Q: What does r2SCAN+U+rVV10 give for CoMoTeO6 in P21212?
A: The compression modulus is 71 GPa.

Task: estimate the r2SCAN+rVV10 result for Al5As4P in No. 5.
Answer: D_calc 3.48 g/cm^3, energy above the convex hull of competing phases 2 meV atom⁻¹ and cohesion energy 4.08 eV atom⁻¹

Q: What does HSE06 hybrid DFT give for BaCaRe2O6 in P42/nmc?
A: The calculated band gap E_g is 2.49 eV.

Task: estimate the PET-MAD, harmonic, on a structure that the potential relaxed and DFT didn't result for CuNiSi2 in No. 59.
Answer: MLIP-predicted lowest ω_opt(Γ) (< 0 if imaginary) -11 cm-1, ω_max(Γ) (MLIP, no LO-TO splitting) 410 cm-1, lowest phonon frequency at cell-doubling wavevectors from a machine-learning potential (negative if imaginary) -25 cm-1, largest imaginary phonon frequency from a machine-learning potential (given as negative, 0 if none) -25 cm-1 and phonon ω_max (MLIP) 422 cm-1

Q: What does r2SCAN+rVV10 give for VMn4Cu3Te8 in No. 111?
A: The E_f is -0.38 eV atom⁻¹.

Task: estimate the r2SCAN meta-GGA result for Al4Si3 in No. 146.
Answer: D_calc 3.06 g/cm^3, energy above the convex hull of competing phases 259 meV atom⁻¹, cohesion energy 3.79 eV atom⁻¹ and electronic DOS g(E_F) 0.37 per eV per atom

Q: What does r2SCAN+rVV10 give for ScTi3Sb4 in P63/mmc?
A: The calculated band gap E_g is 0.00 eV.

Q: What does r2SCAN+rVV10 give for ReYNSeF2 in No. 2?
A: The atomic volume is 16.5 Å³ per atom.